## gas-phase negative ion formation via e⁻ + BHI2 → BI2 + H⁻
r2SCAN-D4//ωB97X-D3(BJ) results
remark: not checked against measurements
thermochemical threshold energy at 0 K: 3.39 eV

## slab of Si(111) whose top-layer atoms are each capped with one H, etch step (*Si)Si(OH)3 + H2O(g) → *SiH + Si(OH)4(g) (H2O breaking the last Si-Si back bond; once the site has reacted with 2 H2O), in-plane cell area of 1.15 nm²
transition-state theory on HSE06-D3(BJ)//r2SCAN+rVV10 with a CCSD(T) cluster correction results
remark: r2SCAN+rVV10 missed its lab check on barriers
log10 of the rate of crossing the barrier in s⁻¹ (from the gas at 1 Torr, per free site, 25 °C): -17.8
log10 of the rate of crossing the barrier in s⁻¹ (from the gas at 1 Torr, per free site, 250 °C): -9.6
log10 of the rate of crossing the barrier in s⁻¹ (from the gas at 1 Torr, per free site, 600 °C): -5.2
log10 of the rate constant of crossing the barrier in s⁻¹ (from the adsorbed state, 25 °C): -13.8
log10 of the rate constant of crossing the barrier in s⁻¹ (from the adsorbed state, 250 °C): -3.0
log10 of the rate constant of crossing the barrier in s⁻¹ (from the adsorbed state, 600 °C): 2.7

## amorphous HfO2 surface with an F coverage of 6.7 nm⁻², top Hf atom (originally bonded to 5 F and 1 O) carrying 1 hfac (the surface has 1 F fewer), cell area 1.19 nm²
r2SCAN+rVV10 results
remark: a state may be metastable; one patch of a glass that a learned potential made; the surface is metastable, as it has a lower form
Bader charge of the Hf atom: 2.84 e
total Bader charge of the ligands: -0.74 e
outward displacement of the Hf atom: -0.34 Å
length of the Hf atom's shortest bond to the surface: 2.00 Å
number of the Hf atom's remaining bonds to the surface: 7

## AlN, bismuth replacing aluminum, neutral defects at 1e20 cm⁻³
HSE06 (partly with r2SCAN force constants) + T-matrix and Boltzmann transport results
remark: the same calculation in r2SCAN missed its lab check
lattice thermal conductivity at 300 K (perpendicular to c): 93.9 W/(m K)
lattice thermal conductivity at 300 K (along c): 97.8 W/(m K)

## the gas-phase dissociation AlH2(nPr)⁻ → AlH(nPr) + H⁻
ωB97M-V//ωB97X-D3(BJ) results
remark: not checked against measurements
dissociation energy at 0 K: 3.01 eV

## unimolecular gas-phase decomposition of the rearranged V(O)H2 monocation to V(O)H + H⁺
ωB97M-V//ωB97X-D3(BJ) results
remark: not checked against measurements; unsure, as CCSD(T) disagrees
dissociation energy at 0 K: 8.47 eV

## F-containing a-Al2O3 with 3.6 HF/nm² adsorbed (rearranged structure), cell area 1.11 nm²
r2SCAN+rVV10 results
remark: a rebuilt layer, which a real surface needn't reach; one patch of a glass that a learned potential made
mean Bader charge before the modification (surface O bonded to 1 H of the added atoms): -1.72 e
mean Bader charge after the modification (surface O bonded to 1 H of the added atoms): -1.53 e
mean length of the intact back bonds to Al before the modification (surface O bonded to 1 H of the added atoms): 1.786 Å
mean length of the intact back bonds to Al after the modification (surface O bonded to 1 H of the added atoms): 1.820 Å

## atomic Cl adlayer on Ru(0001), A = 1.02 nm²
r2SCAN+rVV10//rev-vdW-DF2 results
mean formation energy per adsorbate (8.8 per nm², against Cl2(g)): -2.44 eV
mean formation energy per adsorbate (10.8 per nm², against Cl2(g)): -2.15 eV
mean formation energy per adsorbate (11.8 per nm², against Cl2(g)): -2.06 eV

## interstitial C at the Σ3 (112)[1-10] symmetric tilt grain boundary in CsCl-type NiAl, with 1.24 solute atoms per square nanometre
PBEsol + Landauer transport results
remark: the same calculation in r2SCAN missed its lab check on pure metals' clean boundaries
specific resistance added to the clean boundary's: 0.087 fΩ m²
specific resistance: 0.368 fΩ m²
mean electron reflection probability: 27.9 %
Landauer conductance per area: 0.7583 ×10¹⁵ S/m²

## 4H-silicon carbide, O_i, 4H polytype, charge +1, spin 1/2, about Cs symmetry, nucleus: Si with 4 C at 1.86 to 1.89 Å, 4.41 Å from the atom with the most spin, mean of 2 alike
PBEsol on HSE06 geometries results
remark: the isotropic part lacks core polarization
isotropic ²⁹Si hyperfine coupling a: -13.9 MHz
axial ²⁹Si hyperfine coupling b (A∥ = a + 2b): -1.66 MHz

## alpha-quartz silica (P3_221, no. 154), N_O–H_i complex, charge +1, spin 1/2, about C1 symmetry, nucleus: O with 2 Si at 1.58 to 1.63 Å, 2.7 Å from the atom with the most spin
PBEsol on HSE06 geometries results
isotropic ¹⁷O hyperfine coupling a: -0.34 MHz
axial ¹⁷O hyperfine coupling b (A∥ = a + 2b): -9.41 MHz
quadrupole coupling eQVzz/h of ¹⁷O: -4.86 MHz
net spin on the atom (in its Voronoi cell): 0.055 electrons

## cubic rhodium (Fm-3m, no. 225), substitutional Ag on the Rh site at the (111) intrinsic stacking fault
r²SCAN results
Bader charge of Ag (on the site nearest the fault plane): 0.06 e
distance from Ag to its nearest atom (on the site nearest the fault plane): 2.727 Å
Bader charge of Ag (far from the fault): 0.06 e
distance from Ag to its nearest atom (far from the fault): 2.725 Å
relaxation volume (far from the fault): 3.1 Å³

## gas-phase reaction CCl → C + Cl
PBE0-D3(BJ) results
bond dissociation enthalpy at 298 K: 420.6 kJ/mol
reaction entropy at 298 K and 1 bar: 99 J/(mol K)

## OH- and NH-terminated β-Si3N4(0001) (6.0 OH/nm², 6.0 NH/nm²), dicarbonyl(cyclopentadienyl)(ethyl)ruthenium adsorbed, supercell area of 1.50 nm²
HSE06-D3(BJ)//r2SCAN+rVV10 results
remark: not checked against measurements; the slab has a lower form
molecular adsorption energy (negative if bound): -0.71 eV

## the reaction Ta(N(CH3)2)3N* → Ta(N(CH3)2)2N* + N(CH3)2* on N-terminated ε-TaN(10-11)
harmonic transition-state theory on RPBE//rev-vdW-DF2 results
log10 of the forward rate constant in s⁻¹ (200 °C): 8.7
log10 of the forward rate constant in s⁻¹ (300 °C): 9.3
log10 of the forward rate constant in s⁻¹ (400 °C): 9.6
log10 of the backward rate constant in s⁻¹ (300 °C, per site at unit coverages): 0.2

## InGaZnO4 (amorphous, low density, 5.53 g/cm³), In atom (bonded to 4 O; 2.87 Å from the defect) at interstitial H (charge -1; as H on metal; nearest metals Zn at 1.7 Å, In at 1.9 Å, Zn at 2.9 Å, In at 2.9 Å and In at 3.4 Å)
LAK on r2SCAN geometries results
remark: such values missed their lab check, which had only other elements; a learned potential made the glass; usually not the lowest form at this charge
quadrupole coupling C_Q of ¹¹⁵In: -149 MHz

## non-crystalline In–Ga–Zn oxide with [In]:[Ga]:[Zn] = 10:1:1, O atom (bonded to 4 In; 2.78 Å from the defect) at an O vacancy holding one H (charge +1; as H on metal; the missing O was bonded to 4 In; nearest metals In at 2.1 Å, In at 2.2 Å, In at 2.3 Å, In at 2.6 Å and In at 3.5 Å)
LAK on r2SCAN geometries results
remark: such values missed their lab check; a learned potential made the glass
quadrupole coupling C_Q of ¹⁷O: 1.76 MHz

## bare tungsten(110), bis(cyclopentadienyl)dimethylhafnium adsorbed on a full inhibitor layer of 3-hexyne (bound by hexyne → C6H9* + ½ H2; 3.4 per nm²), supercell area of 1.48 nm²
transition-state theory on r2SCAN+rVV10 results
remark: not checked against measurements; with estimated vibrations
Arrhenius activation energy of molecular desorption (250 °C): 0.52 eV
log10 of the prefactor of molecular desorption in s⁻¹ (250 °C): 17.8
log10 of the rate constant of molecular desorption in s⁻¹ (150 °C): 11.6
log10 of the rate constant of molecular desorption in s⁻¹ (250 °C): 12.8

## a single Mn adatom at a close-packed step of Cu(100)
r2SCAN+rVV10 results
distance to the nearest Cu atom (at the step's foot): 2.53 Å
Bader charge (at the step's foot): 0.62 e
magnitude of its Hirshfeld spin moment (at the step's foot): 4.65 μB

## gaseous tris(dimethylamido)gallium (Ga(NMe2)3), Ga atom (bonded to 3 N), isolated-molecule calculation
HSE06 ΔSCF on r2SCAN+rVV10 geometries results
remark: its lab check passed, but lacked some of these elements; its calibration, in a metal, may not carry over
core-level Ga 2p3/2 binding energy (from the vacuum level, calibrated to one measured line): 1122.70 eV

## non-crystalline In–Ga–Zn oxide with [In]:[Ga]:[Zn] = 1:3:6, Ga atom (bonded to 4 O; 3.80 Å from the defect) at an O vacancy holding one H (charge -1; as H on metal; the missing O was bonded to 1 Ga and 3 Zn; nearest metals Ga at 1.7 Å, Zn at 2.0 Å, Zn at 2.7 Å, Zn at 3.1 Å and Zn at 3.2 Å)
r²SCAN results
remark: not checked against measurements; a learned potential made the glass; it may ionize in a larger cell; metals trap two of the electrons, and in HSE06 such forms are almost never as stable as charge +1; without the cell's charged background, about 0.2 eV higher per unit of positive charge; with the core hole its sign may differ
initial-state Ga 1s binding-energy shift (relative to its element's mean in the defect-free film): 0.04 eV
initial-state Ga 1s binding-energy shift (relative to the same atom without the defect): 0.08 eV

## SiH3CH3 adsorbed on Si-terminated ZrSi2(021) (axes c < a < b)
detailed balance with unit sticking on r2SCAN+rVV10//rev-vdW-DF2 results
remark: the same calculation in rev-vdW-DF2 missed its lab check on binding energies
log10 of the desorption rate constant in s⁻¹ (200 °C): 11.0
log10 of the desorption rate constant in s⁻¹ (300 °C): 11.7
log10 of the desorption rate constant in s⁻¹ (400 °C): 12.2

## cubic InZr3 (Pm-3m, no. 221), crystal structure from r2SCAN
HSE06 results
mean Fermi velocity: 4.76 ×10⁵ m/s

## antipolar orthorhombic (Pbca) ZrO2, clamped to the polar phase's (111) plane at +2% biaxial strain, in its own lowest orientation
r²SCAN results
remark: not checked against measurements
energy relative to the polar Pca21 film: 3.1 meV per formula unit

## the reaction Al(EtCp)Cl* → Al(EtCp)* + Cl* on Al/Ir-terminated IrAl(110)
r2SCAN+rVV10//rev-vdW-DF2 results
remark: the same calculation in rev-vdW-DF2 missed its lab check
activation barrier from the adsorbed reactant: 1.34 eV

## B-site Mg substitutional in a freestanding hexagonal BN sheet
HSE06 results
remark: such values missed their lab check
transition level above valence band (0/-1): 1.92 eV
transition level relative to the vacuum level (0/-1): -4.65 eV

## gas-phase dissociation OMCTS → C8H23O4Si4 (SMILES [CH2][Si]1(C)O[Si](C)(C)O[Si](C)(C)O[Si](C)(C)O1) + H, parent molecule: octamethylcyclotetrasiloxane
PBE0-D3(BJ)//ωB97X-D3(BJ) results
remark: not checked against measurements
bond dissociation energy at 0 K: 4.21 eV

## the gas-phase dissociation SiHMe(OEt)2⁺ → SiMe(OEt)2 + H⁺
ωB97M-V//ωB97X-D3(BJ) results
remark: not checked against measurements
dissociation energy at 0 K: 8.15 eV

## gaseous GeMe2(NCO), name: (isocyanato)dimethylgermanium
ωB97M-V//ωB97X-D3(BJ) results
remark: not checked against measurements
adiabatic electron affinity: 2.11 eV

## trigonal yttrium oxyfluoride, P_F
DD-RSH-CAM results
highest stable charge: 6 e
lowest stable charge: -2 e

## cubic ScAl2 (Fd-3m, no. 227), Al_Sc
RPBE + defect scattering theory results
remark: not checked against measurements
residual resistivity in the dilute limit: 18.2 μΩ cm per at.%

## gas-phase reaction AlF3 → AlF2 + F
a collision-limit estimate on ωB97M(2)//PBE0-D3(BJ) results
remark: not checked against measurements
log10 of an upper bound on the high-pressure rate constant in s⁻¹ (200 °C): -52.1
log10 of an upper bound on the high-pressure rate constant in s⁻¹ (300 °C): -40.0
log10 of an upper bound on the high-pressure rate constant in s⁻¹ (400 °C): -31.4